According to LAK on r²SCAN geometries, a Ga atom (bonded to 5 O; 3.69 Å from the defect) at interstitial H (charge -1; as H on metal; nearest metals Zn at 1.7 Å, Zn at 1.7 Å, Ga at 3.1 Å, Ga at 3.2 Å and Ga at 3.4 Å) in a-GaZnO (Ga:Zn = 1:1) (remark: such values missed their lab check; a learned potential made the glass; usually not the lowest form at this charge) has a ⁷¹Ga quadrupole coupling C_Q (eQV_zz/h) of -19.4 MHz. According to HSE06 on r²SCAN geometries, a Ga atom (bonded to 4 O; to 5 O without the defect; 2.28 Å from the defect) at an O vacancy (charge 0; the missing O was bonded to 2 Ga and 1 Zn; nearest metals Ga at 1.6 Å, Zn at 1.8 Å, Ga at 2.3 Å, Ga at 2.5 Å and Zn at 3.4 Å) in amorphous Ga-Zn oxide (Ga:Zn = 2:1) (remark: such values missed their lab check; a learned potential made the glass; the sign means little, as η is near 1) has a ⁷¹Ga quadrupole coupling C_Q (eQV_zz/h) of 22.0 MHz. According to DFT-r2SCAN, a Ga atom (bonded to 5 O; 3.20 Å from the defect) at interstitial H (charge -1; as a hydroxyl; nearest metals Ga at 2.4 Å, Ga at 2.6 Å, Zn at 2.7 Å, Ga at 3.0 Å and Ga at 3.2 Å) in a-GaZnO (Ga:Zn = 5:1) (remark: such values missed their lab check; a learned potential made the glass; metals trap two of the electrons; includes a lasting rearrangement of the glass) has a ⁷¹Ga quadrupole coupling C_Q (eQV_zz/h) of 6.1 MHz and an asymmetry η_Q of the quadrupole coupling tensor of 0.85. According to HSE06 on r²SCAN geometries, a Ga atom (bonded to 4 O; 3.85 Å from the defect) at an O vacancy (charge +2; the missing O was bonded to 3 In and 1 Ga; nearest metals Ga at 2.3 Å, In at 2.3 Å, In at 2.4 Å, In at 2.7 Å and Ga at 2.9 Å) in a-InGaO (In:Ga = 1:2) (remark: such values missed their lab check; a learned potential made the glass) has a ⁷¹Ga quadrupole coupling C_Q (eQV_zz/h) of -27.5 MHz.